First-principles data

crystal & space group & system & functional & remark & result \\
\hline
Be2 Hg2 Te5 Zn1 & #119 & - & r2SCAN & - & electron band mass 0.11 m_e \\
Ga2 Li2 O3 Te1 & #5 & - & PBEsol & without LO-TO splitting & highest optical phonon frequency at Γ 665 cm-1 \\
Ga3 O1 & #182 & - & MS0 & - & near-Fermi-level density of states (DOS, window half-width ≈ 0.2 eV) 0.203 states/eV per atom \\
cubic perovskite potassium cadmium fluoride & - & lattice parameters set to RbCdF$_{3}$ values & HSE06 & - & electron band mass 0.47 m_e \\
La4 P2 Sb1 Te1 & #10 & lattice parameters set to La$_{4}$SbP$_{2}$Se values & LDA & - & near-Fermi-level density of states (DOS, window half-width ≈ 0.2 eV) 0.295 states/eV per atom \\
copper germanium telluride & #8 & ordered variant in Cm & MS1 & - & calculated energy band gap 0.0 eV \\
CrPt7 & I4/mmm & - & r2SCAN & - & heat of formation -0.2 eV atom⁻¹ \\
S3 Se1 V1 Zr1 & #6 & uniaxial [010] strain of +1.5% & HSE06 & - & net magnetization 0.2 μB/atom \\
Bi2Y2Te3S3 & Pm & - & sX-LDA & - & calculated smallest valence-to-conduction band gap at the same k-point 0.958 eV \\
Fe1 Mg1 Pd6 & #107 & - & r2SCAN & - & mean atomic volume 15 Å^3/atom \\
β-Al2TiO5 & Cmcm & +2.4% biaxial strain in the (001) plane, other dimensions held & r2SCAN & - & average nearest-neighbor distance 1.886 angstrom; shortest center-to-vertex distance in the O coordination polyhedron 1.855 angstrom; distance from oxygen to the furthest atom in its first coordination sphere 2.143 angstrom \\
Al2 Cd1 Te4 & #111 & - & PET-OMAD-S (machine-learned potential) & - & bulk modulus 32 GPa \\
Ca1 Mg1 Se4 Zn2 & #44 & - & HSE06 & - & heat of formation -1.2 eV atom⁻¹ \\
Al2 In1 N5 Sc2 & #2 & - & SevenNet-l3i5+D3(BJ) (machine-learned potential) & - & bulk modulus 204 GPa \\
Na2 Se4 Si1 Zn1 & #82 & under an applied pressure of 4 GPa & PET-OMAD-S+D3(BJ) (machine-learned potential) & doubtful: it relaxed to a cell whose proportions differ from the given one's by over 8% & mean atomic volume 21 Å^3/atom \\
N2 Nb1 Y1 & #156 & ordered P3m1 structure with 12% unlike-atom pairs & PBEsol & - & mean atomic volume 12 Å^3/atom \\